Simulation summary

## tetragonal WCo<sub>2</sub>Si<sub>3</sub> (P-4m2)
RPA@r2SCAN results
formation energy from the elements: -0.2 eV/atom

## rhombohedral AlHgSbTe (R3m)
DFT-LDA results
formation energy from the elements: -0.2 eV/atom